- (001) Y$_{3}$Te$_{2}$S$_{2}$ surface (No. 12), d$_{slab}$ = 14.4 Å: HSE (remark: doubtful: it includes the strain energy of another functional's geometry) surface energy 0.35 J/m^2
- (010) In$_{2}$Ga$_{2}$P$_{3}$As surface (No. 8), d$_{slab}$ = 10.1 Å: GGA-PBEsol surface energy 0.61 J/m^2
- (11$\bar{2}$0) Hf$_{4}$C$_{2}$AsSe surface (No. 187), d$_{slab}$ = 5.1 Å: r2SCAN+SOC (remark: doubtful: it includes the strain energy of another functional's geometry) surface energy 2.25 J/m^2
- YPt2In (P21/m), (100) surface, 10.5 Å film: PET-MAD-S 1.6 (machine-learned potential) surface energy 0.95 J/m^2